DFT results

Compound	Space group	System	Method	Work function φ [eV]
TiPdIn	P63/mmc	(10-10) surface, 8.0 Å film	HSE06	4.76